Computed values

crystal & space group & system & theory & distance from the Sn atom to its nearest neighbour, O (charge +1) [Å] & displacement of the Sn atom from the lattice site (charge +1) [Å] & distance from the Sn atom to its nearest neighbour, O (charge -1) [Å] & displacement of the Sn atom from the lattice site (charge -1) [Å] & distance from the Sn atom to its nearest neighbour, O (charge -3) [Å] & displacement of the Sn atom from the lattice site (charge -3) [Å] \\
\hline
MgAl$_{2}$O$_{4}$ spinel & Fd$\bar{3}$m, no. 227 & Sn dopant on an Al site (Sn$_\text{Al}$) & HSE06 & 2.03 & 0.00 & 2.21 & 0.26 & 2.32 & 0.03 \\